H-passivated Si(111) (one H per top-layer Si) after substitution of F for H at 5.2 nm⁻², recoil ejection of F from the surface, F knocked outward at 0° to the surface normal, no atom higher, 1 F-Si bond to the substrate, 1.15 nm² supercell at 0 K
functional: r2SCAN molecular dynamics
remark: this method missed its lab check on differences between elements' cohesive energies; from the kinematics of one elastic head-on hit from behind, so not a sputtering threshold
He ion energy at which the maximum energy transfer equals the threshold recoil energy: 11.5 eV
Ne ion energy at which the maximum energy transfer equals the threshold recoil energy: 6.59 eV
Ar ion energy at which the maximum energy transfer equals the threshold recoil energy: 7.54 eV
Kr ion energy at which the maximum energy transfer equals the threshold recoil energy: 10.9 eV
Xe ion energy at which the maximum energy transfer equals the threshold recoil energy: 14.9 eV
min. e-beam energy for threshold recoil: 54.2 keV